First-principles data

- Lu<sub>2</sub>Pt(010) slab [Pnma, No. 62], t<sub>film</sub> = 6.9 Å: PBEsol calculated bandgap 0.0 eV